Calculated properties

single Ag atom on S-deficient freestanding monolayer 1H-WS2, two neighbouring S atoms removed from the top surface, adatom arriving from the upper side, at its relaxed position
functional: r2SCAN+rVV10
remark: this method missed its lab check
height above the sheet's mid-plane: 2.10 Å

one W atom on free-standing monolayer 1H-MoS2 with O in place of one S of the upper face, where it lands from below
functional: r2SCAN+rVV10
remark: this method missed its lab check; the atom pulls one of the sheet's from its place
height above the sheet's mid-plane: -2.02 Å

one In atom on free-standing monolayer 1T-ZrS2 with one S vacancy in the upper face, where it lands from below
functional: r2SCAN+rVV10
remark: this method missed its lab check
height above the sheet's mid-plane: -3.40 Å

single Co atom on freestanding 1T-ZrS2 monolayer with one S vacancy in the top S layer, adatom arriving from the upper side, at its relaxed position
functional: r2SCAN+rVV10
remark: this method missed its lab check
height above the sheet's mid-plane: 1.79 Å

single Re atom on freestanding 1T-PtSe2 monolayer with one Se vacancy in the top Se layer, adatom arriving from the upper side, at its relaxed position
functional: r2SCAN+rVV10
remark: this method missed its lab check
height above the sheet's mid-plane: 1.24 Å

one W atom on free-standing monolayer 1H-WSe2 with a vacancy of one W and three of its Se neighbours (cut from the upper face), adsorption site on approach from below
functional: r2SCAN+rVV10
remark: this method missed its lab check
height above the sheet's mid-plane: -0.72 Å

one Sr atom on suspended single-layer h-BN with a 21.8° tilt GB made of 5-7 rings, B-B bonded, adatom arriving from the upper side, at its relaxed position
functional: r2SCAN+rVV10
remark: this method missed its lab check
height above the sheet's mid-plane: 2.70 Å

single Cu atom on freestanding 1T-HfS2 monolayer with one S vacancy in the top S layer, TS for passing through the sheet
functional: r2SCAN+rVV10
height above the sheet's mid-plane: 0.11 Å
Bader charge of Cu: -0.36 e
shortest Cu-Hf distance: 2.46 Å
shortest Cu-S distance: 2.53 Å
deformation energy of the sheet: 0.26 eV

Cr adatom on free-standing 1L 1H-WS2 with one top-face S atom exchanged for O, adatom arriving from the upper side, at its relaxed position
functional: r2SCAN+rVV10
remark: this method missed its lab check
height above the sheet's mid-plane: 2.94 Å

lone molybdenum atom on a free-standing one-layer InSe membrane with one missing Se atom in the top face, TS for passing through the sheet
functional: r2SCAN+rVV10
remark: the highest hop lies on one face, not in the crossing
height above the sheet's mid-plane: -3.70 Å
Bader charge of Mo: 0.69 e
Hirshfeld moment of Mo: 3.99 μB
net spin moment: 4 μB
shortest Mo-Se distance: 2.56 Å
shortest Mo-In distance: 2.96 Å

one Cr atom on free-standing monolayer 1H-MoTe2 with O in place of one Te of the upper face, where it lands from above
functional: r2SCAN+rVV10
remark: this method missed its lab check
height above the sheet's mid-plane: 2.86 Å

one Mg atom on free-standing monolayer 1T-ZrS2 with one S vacancy in the upper face, where it lands from below
functional: r2SCAN+rVV10
remark: this method missed its lab check
height above the sheet's mid-plane: -2.47 Å

lone zinc atom on a free-standing one-layer GaSe membrane with one missing Se atom in the top face, TS for passing through the sheet
functional: r2SCAN+rVV10
height above the sheet's mid-plane: -3.77 Å
Bader charge of Zn: 0.66 e
Hirshfeld moment of Zn: 0.00 μB
net spin moment: 0 μB
shortest Zn-Se distance: 2.43 Å
shortest Zn-Ga distance: 2.69 Å

one Zr atom on free-standing monolayer h-BN with a single N vacancy, at the transition state for passing through
functional: r2SCAN+rVV10
height above the sheet's mid-plane: 0.02 Å
Bader charge of Zr: 1.76 e
Hirshfeld moment of Zr: 0.25 μB
net spin moment: 1 μB
shortest Zr-N distance: 2.04 Å
shortest Zr-B distance: 2.10 Å

one Mn atom on free-standing monolayer 1H-MoSe2 with a vacancy of one Mo and three of its Se neighbours (cut from the upper face), at the transition state for passing through
functional: r2SCAN+rVV10
remark: the top is a crossing of two electronic states
height above the sheet's mid-plane: -0.47 Å
Bader charge of Mn: 0.79 e
shortest Mn-Se distance: 2.37 Å
shortest Mn-Mo distance: 2.87 Å
deformation energy of the sheet: 1.11 eV

single Cr atom on freestanding 1T-PtSe2 monolayer with one Se vacancy in the top Se layer, adsorption site on approach from below
functional: r2SCAN+rVV10
remark: this method missed its lab check
height above the sheet's mid-plane: -2.69 Å